hydroxylated α-cristobalite SiO2(101) (single silanols, 4.9 OH/nm²), Ir atom (in a molecule with no bond to the surface; bonded to 9 C) of intact adsorbed (1,5-cyclooctadiene)(ethylcyclopentadienyl)iridium, coverage 0.61 per nm² by PBEsol ΔSCF on r2SCAN+rVV10 geometries (remark: not checked against measurements; less sure for a transition metal in a compound) => core-level Ir 4f7/2 binding-energy shift (relative to Ir bonded to 9 C in gaseous Ir(EtCp)(cod)) 0.22 eV